Computed values

r2SCAN run on BaCaCuZn4Ge3 (space group P-4m2), -1.5% equibiaxial strain in (001) finished: ε⊥ (normal to the (001) plane) = 1.401 %
r2SCAN run on Sc2Ti2Ni7Pd5 (space group I-42m), +3% equibiaxial strain in (001) finished: ε⊥ (normal to the (001) plane) = -3.400 %
r2SCAN run on dinickel germanide (Ni2Ge) (space group P4/nmm), -1% equibiaxial strain in (001) finished: ε⊥ (normal to the (001) plane) = 0.851 %
HSE06 run on α-niobium(IV) oxide (space group I41/a), -0.5% equibiaxial strain in (001) finished: ε⊥ (normal to the (001) plane) = 0.474 %
r2SCAN run on SrCu2Se4 (space group I41/a), +3.6% equibiaxial strain in (001) finished: ε⊥ (normal to the (001) plane) = -3.381 %
PBEsol run on Cr3FeCo4 (space group I4/mmm), -1.5% equibiaxial strain in (001) (remark: doubtful) finished: ε⊥ (normal to the (001) plane) = 1.413 %
r2SCAN run on GeSiC (space group I-4m2), +3% equibiaxial strain in (001) finished: ε⊥ (normal to the (001) plane) = -2.011 %
HSE06 run on HfSiO4 (space group I41/amd), -0.5% biaxial strain in the (001) plane finished: ε⊥ (normal to the (001) plane) = 0.314 %
r2SCAN run on Ta3Cr2 (space group I4/mmm), +2.4% equibiaxial strain in (001) finished: ε⊥ (normal to the (001) plane) = -2.094 %
r2SCAN run on Sc2ZrPd (space group P4/mmm), -1% equibiaxial strain in (001) finished: ε⊥ (normal to the (001) plane) = 1.253 %
r2SCAN run on W5Ta (space group P4/mmm), -2% equibiaxial strain in (001) finished: ε⊥ (normal to the (001) plane) = 1.712 %
r2SCAN run on FeIr8 (space group I4/mmm), +2% equibiaxial strain in (001) finished: ε⊥ (normal to the (001) plane) = -1.673 %
r2SCAN run on ZrPt6Ag (space group P4/mmm), -2.4% equibiaxial strain in (001) finished: ε⊥ (normal to the (001) plane) = 2.938 %
r2SCAN run on CoB (space group I41/amd), -0.5% biaxial strain in the (001) plane finished: ε⊥ (normal to the (001) plane) = 0.398 %
HSE06 run on ordered K0.25Rb0.75LiTe (space group I4mm), -0.5% equibiaxial strain in (001) finished: ε⊥ (normal to the (001) plane) = 0.461 %
r2SCAN run on MgCd2Zn2O5 (space group I-4m2), +1.6% biaxial strain in the (001) plane finished: ε⊥ (normal to the (001) plane) = -2.594 %
r2SCAN run on Ta4Ru2NiAl9 (space group P4mm), -1.5% equibiaxial strain in (001) finished: ε⊥ (normal to the (001) plane) = 2.065 %
HSE06 run on magnesium orthogermanate (Mg2GeO4) (space group I-42d), -3% equibiaxial strain in (001) finished: ε⊥ (normal to the (001) plane) = 3.528 %
r2SCAN run on Ti3Cu4 (space group I4/mmm), -1.2% biaxial strain in the (001) plane finished: ε⊥ (normal to the (001) plane) = 1.279 %
r2SCAN run on FeCoNi2 (space group I4/mmm), +2.4% equibiaxial strain in (001) finished: ε⊥ (normal to the (001) plane) = -2.393 %
HSE06 run on chalcopyrite zinc tin diarsenide, +0.75% equibiaxial strain in (001) finished: ε⊥ (normal to the (001) plane) = -0.699 %
rev-vdW-DF2 run on ordered FeS0.25Te0.75 (space group P4mm), +3% equibiaxial strain in (001) finished: ε⊥ (normal to the (001) plane) = -2.354 %
r2SCAN run on CdSc2Zr (space group P4/mmm), +1.5% equibiaxial strain in (001) finished: ε⊥ (normal to the (001) plane) = -1.966 %
r2SCAN run on TaRuCo2 (space group I4/mmm), -1.6% biaxial strain in the (001) plane finished: ε⊥ (normal to the (001) plane) = 1.458 %